Calculated properties

Task: estimate the PET-MAD-S 1.6 (machine-learned potential) result for CuPtSn8 in C222 (remark: doubtful).
Answer: ΔE_mix vs. Ccce PtSn4 and Ccce CuSn4 22.71 meV/atom